Computed values

formula  symmetry  system  theory  remark  density of states N(E) averaged over approximately E$_F$ ± 0.4 eV [states/eV per atom]
Ta$_2$W$_3$C$_5$  #38  neutral tantalum vacancy defect (Vac$_\text{Ta}$), 30-atom cell  v2-sregTM  -  0.433
Ni$_2$Pt$_2$Al$_3$Si$_5$  #42  -  PBEsol  doubtful  0.254
BaNbP$_2$O$_8$  #164  -  LDA  -  0.368
Pt$_9$CuSn$_2$  #123  gold on the platinum site (Au$_\text{Pt}$) (site 4 of 4), 1 in 18  r²SCAN-L  -  0.716
BaNi2Ga2  Cmcm  neutral B interstitial, 30-atom cell  BEEF-vdW  -  0.604
Y$_4$C$_2$Te  #11  neutral carbon vacancy defect (Vac$_\text{C}$), 28-atom cell  LDA  -  0.616
Au$_2$Cu$_{13}$  #2  cadmium on the gold site (Cd$_\text{Au}$), 1 in 4  PBEsol  -  0.300
AlB2-type niobium diboride  #191  tellurium on the boron site (Te$_\text{B}$), 1 in 16  LDA  -  0.408